Simulation summary

Ni₅Cu₃In₄ (space group #10) | PBEsol | electronic DOS in a window of about ±0.4 eV centered on the Fermi energy 0.505 states/eV per atom
rhombohedral barium titanate, substitutional cadmium on the titanium site, 1 out of 7 | HSE06 (remark: doubtful: it includes the strain energy of another functional's geometry) | ΔE_sub 11.22 eV
Cu3In (space group I4/mmm), (100) surface, 7.6 Å film | LDA (remark: doubtful: it includes the strain energy of another functional's geometry) | surface energy per unit area 1.47 J m⁻²
LaRu₂AlO₆ (space group #31) | MACE-MPA-0 (machine-learned potential) (remark: without LO-TO splitting) | highest Γ-point phonon frequency 595 cm⁻¹
YbB2 (space group P6/mmm), C substituting for B, 1 in 36 | r2SCAN | length of lattice vector a 3.216 Å | lattice constant c 3.838 Å | mean dopant-site bond length (CN = 3) 1.790 Å | change in average atomic volume -0.717 %
TaNiSi (space group #166) | r2SCAN | length of lattice vector a 3.864 Å | lattice constant c 20.89 Å
Mn₃Al₄ (space group #139), neutral hydrogen interstitial, 35 atoms/cell | r2SCAN | electronic DOS in a window of about ±0.4 eV centered on the Fermi energy 0.770 states/eV per atom | spin polarization around the Fermi energy -3.35 % | total spin magnetic moment of the cell 24.44 μ_B | maximum atom-resolved spin moment 2.490 μ_B
NbWMo2Si8 (space group I4/mmm), neutral W-on-Mo antisite, 24-atom cell | PBEsol | electronic DOS in a window of about ±0.4 eV centered on the Fermi energy 0.231 states/eV per atom
Co2Fe2PdPtNi2 (space group P2/m) | BEEF-vdW | electronic DOS in a window of about ±0.4 eV centered on the Fermi energy 0.904 states/eV per atom | spin polarization around the Fermi energy -64.28 % | maximum atom-resolved spin moment 2.805 μ_B
Ti₃InN (space group #65) | PBEsol | electronic DOS in a window of about ±0.4 eV centered on the Fermi energy 0.660 states/eV per atom
Bi₂Si₃O₉ (space group #176), substitutional lithium on the bismuth site, 1 out of 4 | HSE06 | computed widest gap in the density of states around EF 2.867 eV | computed occupied-unoccupied gap 1.881 eV
Cs₂SnBr₄I₂ (space group #139) | AM05 (remark: doubtful: it includes the strain energy of another functional's geometry) | formation energy from the elements -1.35 eV per atom
HfMnIr2 (space group Fm-3m), neutral Hf vacancy, 32-atom cell, from the pure elements | PBEsol | defect formation enthalpy ΔHf 4.50 eV
AuCuNi₃Sn₂ (space group #8) | HSE06 | electronic DOS in a window of about ±0.2 eV centered on the Fermi energy 0.418 states/eV per atom
V₂MoTe₆ (space group #12), 2D sheet, number of layers: 2 | LDA (remark: doubtful) | work function 4.90 eV
TaPd₂ (space group #71), substitutional silver on the palladium site, 1 out of 18 | r2SCAN | electronic DOS in a window of about ±0.4 eV centered on the Fermi energy 0.549 states/eV per atom